{"compound": "BaSiO3", "space_group": "R-3m", "method": "HSE", "volume [Å³/atom]": 11.7}
{"compound": "STe2Y6", "space_group": "C2/m, #12", "system": "lattice parameters set to In6Te2S values", "method": "vdW-DF-C09", "density of states within about 0.2 eV of the Fermi level [states/eV per atom]": 1.015}
{"compound": "S2SeTeZr2", "space_group": "Pm, #6", "method": "HSE12s", "theoretical band gap [eV]": 0.60}
{"compound": "SrFeAl2", "space_group": "Cmcm", "method": "MACE-MPA-0 (machine-learned potential)", "remark": "not the ground state", "shear modulus (Hill average) [GPa]": 32.10, "Young's modulus (Hill average) [GPa]": 79.18, "Poisson's ratio (Hill average)": 0.234, "longitudinal speed of sound in a polycrystal [km/s]": 4.891, "transverse speed of sound in a polycrystal [km/s]": 2.884, "elastic Debye temperature [K]": 343.6}